Q: What does rev-vdW-DF2 give for the band of the scissor of CH2 bonded to C and Ru (one mode per cell) at the reacting site after the step Pt(MeCp)Me3 → C9H15Pt* + H* (Pt(MeCp)Me3 dissociates at a C-H bond of the ring's methyl) on O/Ru(0001) at θ = 1/4 ML, hcp hollow sites, (2×2) (A<sub>cell</sub> = 1.0 nm²) (remark: not checked against measurements; the product may have lower forms)?
A: The infrared intensity (per cell, field normal to the surface) is 8.1 km/mol.

Task: estimate the DFT-PBEsol result for the band of the symmetric C-H stretch of CH3 bonded to C (one mode per cell) at the reacting site after the step O-SiMe3* + ZnEt2 → O-ZnEt* + SiMe3Et (earlier: SiMe3(NMe2) binds at O-H and loses NMe2 as HNMe2) on (101) surface of α-cristobalite SiO<sub>2</sub> with 4.9 Q³ silanols/nm² (A<sub>cell</sub> = 1.6 nm²) (remark: not checked against measurements; the product may have lower forms).
Answer: infrared intensity (per cell, field normal to the surface) 0.4 km/mol

Task: estimate the DFT-PBEsol result for the band of the bend of NH bonded to three Ga (2 modes per cell) at the reacting site after the step N-H* + SiMe3(NMe2) → N-SiMe3* + HNMe2 on GaN(10-10) passivated with one NH<sub>2</sub> group on every outermost Ga and one H atom on every outermost N (A<sub>cell</sub> = 1.0 nm²) (remark: not checked against measurements; another conformer than in r2SCAN+rVV10; the product may have lower forms).
Answer: infrared intensity (per cell, field normal to the surface) 4.0 km/mol

Q: What does DFT-PBEsol give for the band of the skeletal bend at CH bonded to two C and Hf (mixed with the bend of CH bonded to two C and Hf; skeletal bend at Hf bonded to five C, two N and two Si; the higher in wavenumber of 2 such; one mode per cell) at the reacting site after the step HfCp(NMe2)3 → Hf(C5H5)(NMe2)2* + NMe2* on p(2×2) buckled-dimer reconstruction of clean Si(100) (A<sub>cell</sub> = 1.2 nm²) (remark: not checked against measurements; the product may have lower forms; rough, from few k-points)?
A: The infrared intensity (per cell, summed over both in-plane directions) is 17 km/mol.

Q: What does DFT-PBEsol give for the band of the antisymmetric deformation of CH3 bonded to Si (6 modes per cell) at the reacting site after the step O-H* + SiMe3(NMe2) → O-SiMe3* + HNMe2 on hydroxylated bixbyite Y2O3(111), with 3.1 bridging OH per nm² (1.9 nm² cell) (remark: not checked against measurements; the product may have lower forms; rough, from few k-points)?
A: The infrared intensity (per cell, summed over both in-plane directions) is 9.8 km/mol.

Q: What does r2SCAN+rVV10 give for the band of the rock of CH3 bonded to C (mixed with the N-C stretch of CH2 bonded to C and N; C-C stretch of CH3 bonded to C; the 2nd highest in wavenumber of 3 such; one mode per cell) at the reacting site after the step Hf(NEtMe)4 → Hf(NEtMe)3* + NEtMe* on p(2×2) buckled-dimer reconstruction of clean Ge(100) (A<sub>cell</sub> = 1.3 nm²) (remark: not checked against measurements; the product may have lower forms)?
A: The infrared intensity (per cell, field normal to the surface) is 22 km/mol.

Q: What does DFT-PBEsol give for the band of the rock of CH3 bonded to Al (the higher in wavenumber of 2 such; one mode per cell) at the reacting site after the step AlMe2* → AlMe* + Me* (earlier: AlMe3 monomer dissociates at its bond to Me) on pristine amorphous InGaZnO<sub>4</sub> (A<sub>cell</sub> = 1.2 nm²) (remark: not checked against measurements; one small patch, and a learned potential made the glass; the product may have lower forms)?
A: The infrared intensity (per cell, field normal to the surface) is 1.7 km/mol.

Task: estimate the DFT-PBEsol result for the band of the umbrella of CH3 bonded to Si (2 modes per cell) at the reacting site after the step SiMe3* → SiMe2* + Me* (earlier: SiMe3(NMe2) dissociates at its bond to NMe2) on bare Al(111) (1.1 nm² cell) (remark: not checked against measurements; the product may have lower forms).
Answer: infrared intensity (per cell, field normal to the surface) 2.1 km/mol